Calculated properties

| crystal | system | theory | remark | result |
|---|---|---|---|---|
| the aqueous cleavage of the Si-Si bond of Si(OH)3-SiH3 (a cluster model of silicon) by water (helped by H3PO4) | 3 further explicit waters, etchant at 1 mol/L, associative path | ωB97M-V/SMD//B3LYP-D4 | this method missed its lab check | Gibbs free energy change for forming the intermediate adduct from the separated reactants at 25 °C 66.0 kJ mol⁻¹ |
| Y–O bond cleavage in YF2(H2O)-OY(OH)2(H2O) (a cluster model of Y2O3) by HCl in aqueous solution | microsolvated by 3 additional H2O, c(preassociated etchant) = 1 mol/L, entering ligand first adds to the metal center | r2SCAN-D4/SMD//B3LYP-D4 | this method missed its lab check; includes the metal's uptake of water; the metal may hold too few waters; forms with a further bridge, which can be much lower, were left out | Gibbs free energy of the intermediate (bond intact, new non-water ligand on the metal) relative to the separated reactants at 25 °C -139.3 kJ mol⁻¹; Gibbs free energy change from the separated reactants to the product complex at 25 °C -105.2 kJ mol⁻¹ |